MACE-MPA-0 (machine-learned potential) run on Cs2PdSe2 (space group Pbam) finished: ΔH_f = -0.9 eV atom⁻¹
HSE06 run on Cr3HfTi2N6 (space group P3m1), neutral N vacancy (site 2 of 6), 48-atom cell finished: average DOS within approximately ±0.4 eV of the Fermi level = 0.223 states/eV per atom, DOS spin polarization near E_F = 0.73 %, net μ_spin per cell = 32.68 Bohr magnetons, maximum spin magnetic moment on a single atom = 2.683 Bohr magnetons
SOGGA run on CoNiCu2 (space group #187), gold atom occupying a nickel lattice site, 1 in 9 finished: average DOS within approximately ±0.4 eV of the Fermi level = 0.978 states/eV per atom, DOS spin polarization near E_F = -48.11 %, net μ_spin per cell = 15.61 Bohr magnetons, maximum spin magnetic moment on a single atom = 1.573 Bohr magnetons
HSE06 run on WAlO4 (space group C2/m), V substituting for W, 1 in 6 finished: lattice constant a = 9.049 Å, unit-cell parameter b = 5.744 Å, c-axis length = 4.527 Å, average of the 6 shortest interatomic distances from the doping site = 1.947 Å, relative change in volume per atom = -0.444 %
rVV10 run on rhombohedral graphite (carbon), substitutional chlorine, 1 in 50 (remark: doubtful: a reported test of magnetic order or of stability may not show what is said of it) finished: substitutional energy = 8.2 eV
PBEsol run on MgInSiN3 (space group #9) finished: average electronic part of the relative permittivity = 5.323, long-wavelength index of refraction (isotropic average) = 2.307
HSE06 run on HfMoSi4 (space group #123), (110) surface plane, 9.1 Å film finished: work function Φ = 4.2 eV
RPA@r²SCAN run on ordered Hf0.75Zr0.25S2 (space group #8) finished: mixing energy relative to ZrS2 and HfS2 in the P63mc structure = -5.100 meV atom⁻¹
r2SCAN run on ordered W2.5Mo0.5Ni (space group #115) finished: second-order elastic constant C33 = 573.6 GPa, second-order elastic constant C44 = 97.85 GPa, ν_VRH = 0.301, longitudinal wave velocity of the polycrystalline aggregate = 5.382 km/s, v_t (polycrystal) = 2.869 km/s, θ_D from elastic constants = 390.9 K
HSE06 run on ZrPbO4 (space group I41/a) finished: ΔH_f = -2.1 eV atom⁻¹
r2SCAN run on WPt5 (space group #65), (100) surface plane, 7.8 Å film finished: average nearest-neighbor distance = 2.628 Å, film thickness (nucleus to nucleus) = 6.084 Å, smallest interatomic separation = 2.584 Å
r2SCAN run on yttrium hexaboride (space group #221), bromine atom occupying a boron lattice site, 1 in 24 finished: substitutional energy = 6.2 eV
PBEsol run on Mg2Ir2Si (space group P4/mbm), (100) surface, 9.1 Å film (remark: doubtful) finished: average DOS within approximately ±0.2 eV of the Fermi level = 0.498 states/eV per atom
SevenNet-l3i5 (machine-learned potential) run on MgCd5Te6 (space group #115), neutral vacant cadmium site (site 2 of 3), 24-atom cell, from the pure elements finished: E_f = 1.6 eV
MACE-MPA-0 (machine-learned potential) run on niobium(III) nitride (space group #189), tantalum atom occupying a niobium lattice site (3-fold site), 1 in 18 finished: substitutional energy = -0.2 eV
EAM (force field) run on Ag4Cu5 (space group #156) finished: compression modulus = 111 GPa